Calculated properties

Compound & Symmetry & Case & Theory & Remark & Result \\
\hline
AuPt3Ca2Ge4 & P-4m2 & v_{Ge}× center (site 2 of 3), supercell of 30 atoms & DFT (LDA) & - & density of states within about 0.4 eV of the Fermi level 0.435 states/eV per atom \\
FeTa2K3O9 & P-3m1 & v_{O}× center (next to 1 Fe and 1 Ta), supercell of 30 atoms & DFT-HSE06 & - & computed widest gap near the Fermi level 1.700 eV; computed gap between filled and empty levels 1.700 eV; net spin moment of the cell 8 μB; largest spin moment on one atom 3.281 μB \\
Pt4MoNb(110) surface & Pmmm & 9.1 Å thick layer & WC & doubtful: it includes the strain energy of another functional's geometry & surface energy 2.4 J/m2 \\
Pt2MgSi2(010) surface & C2/m & 13.7 Å thick layer & DFT-HSE06 & - & density of states within about 0.2 eV of the Fermi level 0.259 states/eV per atom \\
W8Sn & I4/mmm & - & DFT-PBEsol & - & density of states within about 0.4 eV of the Fermi level 0.421 states/eV per atom \\
Au3Cu2 & C2/m & - & DFT-PBEsol & - & computed band gap 0.0 eV \\
ordered Zr0.75Ti0.25N & Cmmm & v_{Ti}× center, supercell of 32 atoms & DFT-PBEsol & - & density of states within about 0.4 eV of the Fermi level 0.311 states/eV per atom \\
Mg2ScNbO6 & R3 & Hf substituting for Nb, 1 in 4 & HSE12s & - & computed widest gap near the Fermi level 5.016 eV; computed gap between filled and empty levels 0.312 eV; net spin moment of the cell 1 μB; largest spin moment on one atom 0.295 μB \\